First-principles data

Formula; Symmetry; System; Theory; Result
NbNi2; Fd-3m; gold dopant on a nickel site, 1-in-16 replacement; r²SCAN; "unit-cell parameter a 6.805 Å; average bond length at the dopant site (6 nearest neighbors) 2.485 Å; relative change in volume per atom 3.283 %"
MgHf2In3; Cmmm; -; r²SCAN; "unit-cell parameter a 4.198 Å; cell length b 13.66 Å; c lattice constant 4.458 Å; theoretical density 9.424 g/cm^3; average nearest-neighbour interatomic distance 3.053 Å; closest atom–atom distance 3.036 Å"
TaFeB; P31m; carbon dopant on a boron site (6-fold site), 1-in-9 replacement; GGA-PBEsol; "unit-cell parameter a 5.896 Å; c lattice constant 3.177 Å; average bond length at the dopant site (6 nearest neighbors) 2.057 Å; relative change in volume per atom -0.401 %"
Ag3Cu4; I4/mmm; nickel dopant on a silver site (12-fold site), 1-in-15 replacement; r²SCAN; "unit-cell parameter a 2.785 Å; c lattice constant 24.84 Å; average bond length at the dopant site (12 nearest neighbors) 2.814 Å; relative change in volume per atom -1.495 %"
Hf2TaNbC4; I4/mmm; -; r²SCAN; "unit-cell parameter a 4.552 Å; c lattice constant 9.087 Å"
Y8AsP3Te4; R-3m; lanthanum dopant on an yttrium site (next to 1 As, 2 P and 3 Te), 1-in-16 replacement; r²SCAN; "unit-cell parameter a 8.316 Å; c lattice constant 21.27 Å; average bond length at the dopant site (6 nearest neighbors) 3.068 Å; relative change in volume per atom 1.179 %"
ZrSnPtS6; Cm; -; r²SCAN+rVV10; "unit-cell parameter a 18.28 Å; cell length b 3.627 Å; c lattice constant 5.833 Å"
GST124 (GeSb2Te4); R3m; molybdenum dopant on a germanium site, 1-in-4 replacement; r²SCAN+rVV10; "unit-cell parameter a 4.221 Å; c lattice constant 42.49 Å; average bond length at the dopant site (3 nearest neighbors) 2.825 Å; relative change in volume per atom -0.967 %"